DFT results

orthorhombic MgCl2·H2O (Pnma) was studied in r²SCAN+rVV10, where its mean Bader basin volume (Mg) equals 5.3 Å³, its mean Bader basin volume (O) equals 18.6 Å³, its mean Bader basin volume (H) equals 2.1 Å³ and its mean Bader basin volume (Cl) equals 30.8 Å³.
Within r²SCAN+U, Ca3Cr3(AsO4)4 (P21/c) is found to have a mean Bader basin volume (Ca) of 12.4 Å³, a mean Bader basin volume (Cr) of 11.6 Å³, a mean Bader basin volume (As) of 7.8 Å³ and a mean Bader basin volume (O) of 15.8 Å³.
tetragonal Zn2SnSb2 (I4cm) was studied in r²SCAN+rVV10, where its mean Bader basin volume (Zn) equals 16.6 Å³, its mean Bader basin volume (Sn) equals 28.4 Å³ and its mean Bader basin volume (Sb) equals 31.8 Å³.
Within r²SCAN+rVV10, Cs2SrCaCl6 (Fm-3m) is found to have a mean Bader basin volume (Cs) of 41.4 Å³, a mean Bader basin volume (Sr) of 17.7 Å³, a mean Bader basin volume (Ca) of 12.5 Å³ and a mean Bader basin volume (Cl) of 36.1 Å³.
Within DFT (r2SCAN), orthorhombic KCu2VSe4 (Ama2) is found to have a mean Bader basin volume (K) of 23.4 Å³, a mean Bader basin volume (Cu) of 14.4 Å³, a mean Bader basin volume (V) of 10.3 Å³ and a mean Bader basin volume (Se) of 33.9 Å³.
Within DFT (r2SCAN), monoclinic Ca2Ru2As2N (C2/m) is found to have a mean Bader basin volume (Ca) of 13.4 Å³, a mean Bader basin volume (Ru) of 18.3 Å³, a mean Bader basin volume (As) of 24.8 Å³ and a mean Bader basin volume (N) of 13.2 Å³.
monoclinic CsCuMnCl5 (C2/c) was studied in r²SCAN+U+rVV10, where its mean Bader basin volume (Cs) equals 35.1 Å³, its mean Bader basin volume (Cu) equals 14.1 Å³, its mean Bader basin volume (Mn) equals 11.5 Å³ and its mean Bader basin volume (Cl) equals 30.6 Å³.
Y4Ru3Rh (Pmmm) was studied in DFT (r2SCAN), where its mean Bader basin volume (Y) equals 14.3 Å³, its mean Bader basin volume (Ru) equals 24.9 Å³ and its mean Bader basin volume (Rh) equals 24.8 Å³.
Within DFT (r2SCAN), Sc6Ge2PS3 (C2/m) is found to have a mean Bader basin volume (Sc) of 11.0 Å³, a mean Bader basin volume (Ge) of 28.9 Å³, a mean Bader basin volume (P) of 27.3 Å³ and a mean Bader basin volume (S) of 26.1 Å³.
Within r²SCAN+rVV10, triclinic C18H18N2O (P-1) is found to have a mean Bader basin volume (C) of 10.2 Å³, a mean Bader basin volume (H) of 6.7 Å³, a mean Bader basin volume (O) of 13.5 Å³ and a mean Bader basin volume (N) of 12.8 Å³.
NaCa3PtO6 (R-3c) was studied in DFT (r2SCAN), where its mean Bader basin volume (Na) equals 7.5 Å³, its mean Bader basin volume (Ca) equals 11.7 Å³, its mean Bader basin volume (Pt) equals 11.3 Å³ and its mean Bader basin volume (O) equals 13.8 Å³.
cubic NbNiSn (F-43m) was studied in DFT (r2SCAN), where its mean Bader basin volume (Nb) equals 16.1 Å³, its mean Bader basin volume (Ni) equals 15.2 Å³ and its mean Bader basin volume (Sn) equals 22.0 Å³.
orthorhombic ErFe5P3 (Pnma) was studied in DFT (r2SCAN), where its mean Bader basin volume (Er) equals 13.9 Å³, its mean Bader basin volume (Fe) equals 10.9 Å³ and its mean Bader basin volume (P) equals 16.6 Å³.
Within DFT (r2SCAN), tetragonal titanyl fluoride (TiOF2) (P4/mmm) is found to have a mean Bader basin volume (Ti) of 6.8 Å³, a mean Bader basin volume (O) of 16.2 Å³ and a mean Bader basin volume (F) of 14.7 Å³.
NH4OsCl6 (P-1) was studied in r²SCAN+rVV10, where its mean Bader basin volume (N) equals 14.8 Å³, its mean Bader basin volume (H) equals 3.0 Å³, its mean Bader basin volume (Os) equals 12.9 Å³ and its mean Bader basin volume (Cl) equals 27.1 Å³.
tetragonal Nb2Mn (I4/mmm) was studied in DFT (r2SCAN), where its mean Bader basin volume (Nb) equals 16.0 Å³ and its mean Bader basin volume (Mn) equals 14.8 Å³.
Within r²SCAN+rVV10, orthorhombic SrSbAs (Cmm2) is found to have a mean Bader basin volume (Sr) of 19.7 Å³, a mean Bader basin volume (Sb) of 35.5 Å³ and a mean Bader basin volume (As) of 31.1 Å³.
Within DFT (r2SCAN), FeNi3Zn (C2/m) is found to have a mean Bader basin volume (Fe) of 10.7 Å³, a mean Bader basin volume (Ni) of 11.5 Å³ and a mean Bader basin volume (Zn) of 11.0 Å³.
Within r²SCAN+rVV10, rhombohedral K3ScCl6 (R-3) is found to have a mean Bader basin volume (K) of 21.5 Å³, a mean Bader basin volume (Sc) of 9.6 Å³ and a mean Bader basin volume (Cl) of 35.4 Å³.
triclinic BaAg2GeTeSe3 (P1) was studied in r²SCAN+rVV10, where its mean Bader basin volume (Ag) equals 22.6 Å³, its mean Bader basin volume (Ba) equals 27.6 Å³, its mean Bader basin volume (Ge) equals 16.0 Å³, its mean Bader basin volume (Te) equals 37.7 Å³ and its mean Bader basin volume (Se) equals 31.6 Å³.
Within r²SCAN+rVV10, monoclinic Ba2P7Cl (P2_1/m) is found to have a mean Bader basin volume (Ba) of 27.2 Å³, a mean Bader basin volume (P) of 23.7 Å³ and a mean Bader basin volume (Cl) of 32.0 Å³.
monoclinic SrCrThN4 (P2_1/m) was studied in DFT (r2SCAN), where its mean Bader basin volume (Sr) equals 18.4 Å³, its mean Bader basin volume (Cr) equals 7.4 Å³, its mean Bader basin volume (Th) equals 18.4 Å³ and its mean Bader basin volume (N) equals 16.6 Å³.
TlAlF4 (C2/c) was studied in DFT (r2SCAN), where its mean Bader basin volume (Tl) equals 26.0 Å³, its mean Bader basin volume (Al) equals 3.0 Å³ and its mean Bader basin volume (F) equals 13.2 Å³.
Sc2IrAu (P4/mmm) was studied in DFT (r2SCAN), where its mean Bader basin volume (Sc) equals 10.2 Å³, its mean Bader basin volume (Ir) equals 25.5 Å³ and its mean Bader basin volume (Au) equals 25.9 Å³.